Calculations on the (111) surface of HoAl3 in Pm-3m with r2SCAN (remark: on (111), O next to Ho, H to Al and Ho) yield a r2SCAN activation energy for dissociation of adsorbed H2O of 0.72 eV and a H2O dissociation TS energy (r2SCAN) of -0.065 eV.
Calculations on the (112) surface of NpRuGa2 in Cmcm with r2SCAN (remark: on (112), O next to Np, H to Np and Ru) yield a r2SCAN activation energy for dissociation of adsorbed H2O of 0.58 eV and a H2O dissociation TS energy (r2SCAN) of -0.325 eV.